DFT results

Within ωB97M-V/SMD//B3LYP-D4 with 12 explicit outer waters, aqueous [Cd(NO3)(H2O)5]⁺ (octahedral, singlet, ligand bound by 1 O; ligand, in any protonation state: nitrate) is found to have a summed IAO partial charge of the outer waters of 0.38 e.
Within ωB97M-V/SMD//B3LYP-D4 with 12 explicit outer waters, [Sn(C2O4)(OH)2(H2O)2](aq) (octahedral, singlet, ligand bound by 2 carboxyl O; ligand, in any protonation state: oxalate) is found to have a summed IAO partial charge of the outer waters of 0.14 e.
aqueous [Cu(H3SiO4)(H2O)5]⁺ (octahedral, doublet, ligand bound by 1 O, protonated at O ×3; ligand, in any protonation state: silicate) was studied in ωB97M-V/SMD//B3LYP-D4 with 12 explicit outer waters, where its summed IAO partial charge of the outer waters equals 0.38 e.
Within ωB97M-V/SMD//B3LYP-D4 with 12 explicit outer waters, the aqueous species Ru(NH2OH)(OH)(H2O)4²⁺ (octahedral, doublet, ligand bound by 1 amine N, protonated at O on N; ligand, in any protonation state: hydroxylamine) (remark: a structure keeps a stray imaginary mode) is found to have a summed IAO partial charge of the outer waters of 0.58 e.
[Hf(C5H7O2)(OH)3(H2O)](aq) (octahedral, singlet, ligand bound by 2 carbonyl O; ligand, in any protonation state: acetylacetonate) was studied in ωB97M-V/SMD//B3LYP-D4 with 12 explicit outer waters, where its summed IAO partial charge of the outer waters equals -0.08 e.
the monoanion [Ta(C2O4)(OH)4]⁻ in water solution (octahedral, singlet, ligand bound by 2 carboxyl O; ligand, in any protonation state: oxalate) was studied in ωB97M-V/SMD//B3LYP-D4 with 12 explicit outer waters, where its summed IAO partial charge of the outer waters equals -0.11 e.
the aqueous species Ru(C3H6NO3)(H2O)4²⁺ (octahedral, doublet, ligand bound by 1 amine N and 1 carboxyl O, protonated at alcohol O; ligand, in any protonation state: L-serinate) was studied in ωB97M-V/SMD//B3LYP-D4 with 12 explicit outer waters, where its summed IAO partial charge of the outer waters equals 0.61 e.
Within ωB97M-V/SMD//B3LYP-D4 with 12 explicit outer waters, [SiO2F(OH)]²⁻(aq) (tetrahedral, singlet) is found to have a summed IAO partial charge of the outer waters of -0.61 e.
[NiF3(OH)(H2O)2]²⁻(aq) (octahedral, triplet) was studied in ωB97M-V/SMD//B3LYP-D4 with 12 explicit outer waters (remark: a species may have a lower form), where its summed IAO partial charge of the outer waters equals -0.64 e.
the monoanion [Hf(C6H4O2)(OH)3(H2O)]⁻ in water solution (octahedral, singlet, ligand bound by 2 phenolic O; ligand, in any protonation state: catecholate) was studied in ωB97M-V/SMD//B3LYP-D4 with 12 explicit outer waters, where its summed IAO partial charge of the outer waters equals -0.33 e.
the aqueous species Ru(NH2OH)2(H2O)4²⁺ (octahedral, singlet, ligand bound by 2 amine N, protonated at O on N ×2; ligand, in any protonation state: hydroxylamine) was studied in ωB97M-V/SMD//B3LYP-D4 with 12 explicit outer waters, where its summed IAO partial charge of the outer waters equals 0.40 e.
[VOCl(OH)(H2O)2](aq) (trigonal bipyramidal, doublet) was studied in ωB97M-V/SMD//B3LYP-D4 with 12 explicit outer waters, where its summed IAO partial charge of the outer waters equals 0.18 e.
Within ωB97M-V/SMD//B3LYP-D4 with 12 explicit outer waters, aqueous [Co(NO3)(H2O)5]²⁺ (octahedral, singlet, ligand bound by 1 O; ligand, in any protonation state: nitrate) is found to have a summed IAO partial charge of the outer waters of 0.82 e.
Within ωB97M-V/SMD//B3LYP-D4 with 12 explicit outer waters, the aqueous species Hf(NH2O)(OH)(H2O)5²⁺ (dodecahedral, singlet, ligand bound by 1 O on N and 1 amine N; ligand, in any protonation state: hydroxylamine) is found to have a summed IAO partial charge of the outer waters of 0.54 e.
Within ωB97M-V/SMD//B3LYP-D4 with 12 explicit outer waters, aqueous [VO(C2HO4)(OH)(H2O)2]⁺ (octahedral, singlet, ligand bound by 2 carboxyl O, protonated at carboxyl O; ligand, in any protonation state: oxalate) (remark: a species often fell apart among outer waters) is found to have a summed IAO partial charge of the outer waters of 0.64 e.
Within ωB97M-V/SMD//B3LYP-D4 with 12 explicit outer waters, the aqueous species Ni(C2H8N2)2(H2O)2²⁺ (octahedral, triplet, ligand bound by 4 amine N; ligand, in any protonation state: ethylenediamine) is found to have a summed IAO partial charge of the outer waters of 0.20 e.
[Ce(HO2)(OH)(H2O)5]+ (solvent: water) (dodecahedral, doublet, ligand bound by 1 O and 1 OH, protonated at coordinated O; ligand, in any protonation state: peroxide) was studied in ωB97M-V/SMD//B3LYP-D4 with 12 explicit outer waters, where its summed IAO partial charge of the outer waters equals 0.17 e.
[NbO(C2H4NO2)(OH)2(H2O)](aq) (octahedral, singlet, ligand bound by 1 amine N and 1 carboxyl O; ligand, in any protonation state: glycinate) was studied in ωB97M-V/SMD//B3LYP-D4 with 12 explicit outer waters, where its summed IAO partial charge of the outer waters equals 0.01 e.
the aqueous species Al(H2PO2)(H2O)5²⁺ (octahedral, singlet, ligand bound by 1 O; ligand, in any protonation state: hypophosphite) was studied in ωB97M-V/SMD//B3LYP-D4 with 12 explicit outer waters, where its summed IAO partial charge of the outer waters equals 0.68 e.
[CrF(OH)2(H2O)3](aq) (octahedral, quartet) was studied in ωB97M-V/SMD//B3LYP-D4 with 12 explicit outer waters, where its summed IAO partial charge of the outer waters equals -0.02 e.
aqueous [RhCl6]³⁻ (octahedral, singlet) was studied in ωB97M-V/SMD//B3LYP-D4 with 12 explicit outer waters, where its summed IAO partial charge of the outer waters equals -0.65 e.
the aqueous species Zn(N2H4)(H2O)5²⁺ (octahedral, singlet, ligand bound by 1 amine N; ligand, in any protonation state: hydrazine) was studied in ωB97M-V/SMD//B3LYP-D4 with 12 explicit outer waters, where its summed IAO partial charge of the outer waters equals 0.46 e.
[In(C6H6NO6)(H2O)3](aq) (capped octahedral, singlet, ligand bound by 1 amine N and 3 carboxyl O; ligand, in any protonation state: nitrilotriacetate) was studied in ωB97M-V/SMD//B3LYP-D4 with 12 explicit outer waters, where its summed IAO partial charge of the outer waters equals -0.01 e.
the monoanion [Cu(SO3)(H2O)2]⁻ in water solution (trigonal planar, singlet, ligand bound by 1 S; ligand, in any protonation state: sulfite) was studied in ωB97M-V/SMD//B3LYP-D4 with 12 explicit outer waters, where its summed IAO partial charge of the outer waters equals -0.32 e.
Within ωB97M-V/SMD//B3LYP-D4 with 12 explicit outer waters, the monoanion [Mn(C6H5O7)(H2O)4]⁻ in water solution (octahedral, sextet, ligand bound by 2 carboxyl O, protonated at alcohol O; ligand, in any protonation state: citrate) is found to have a summed IAO partial charge of the outer waters of -0.16 e.
aqueous [In(C2H3O2)2(H2O)4]⁺ (octahedral, singlet, ligand bound by 2 carboxyl O; ligand, in any protonation state: acetate) was studied in ωB97M-V/SMD//B3LYP-D4 with 12 explicit outer waters, where its summed IAO partial charge of the outer waters equals 0.35 e.
Within ωB97M-V/SMD//B3LYP-D4 with 12 explicit outer waters, [Al(C2H6O7P2)(H2O)5]+ (solvent: water) (octahedral, singlet, ligand bound by 1 phosphoryl O, protonated at alcohol O and phosphoryl O ×2; ligand, in any protonation state: 1-hydroxyethane-1,1-diphosphonate) is found to have a summed IAO partial charge of the outer waters of 0.52 e.
Within ωB97M-V/SMD//B3LYP-D4 with 12 explicit outer waters, the monoanion [WO2(C2H4NO2)(OH)2]⁻ in water solution (octahedral, singlet, ligand bound by 1 amine N and 1 carboxyl O; ligand, in any protonation state: glycinate) is found to have a summed IAO partial charge of the outer waters of -0.21 e.
Within ωB97M-V/SMD//B3LYP-D4 with 12 explicit outer waters, aqueous [MoCl2(OH)2(H2O)2]⁻ (octahedral, quartet) is found to have a summed IAO partial charge of the outer waters of -0.17 e.
Within ωB97M-V/SMD//B3LYP-D4 with 12 explicit outer waters, aqueous [Ga(NH3)(H2O)5]³⁺ (octahedral, singlet) is found to have a summed IAO partial charge of the outer waters of 0.87 e.
Within ωB97M-V/SMD//B3LYP-D4 with 12 explicit outer waters, aqueous [FeCl3(OH)]²⁻ (tetrahedral, quintet) is found to have a summed IAO partial charge of the outer waters of -0.49 e.
aqueous [Zr(NH2O)(OH)3(H2O)2] (pentagonal bipyramidal, singlet, ligand bound by 1 O on N and 1 amine N; ligand, in any protonation state: hydroxylamine) was studied in ωB97M-V/SMD//B3LYP-D4 with 12 explicit outer waters, where its summed IAO partial charge of the outer waters equals -0.17 e.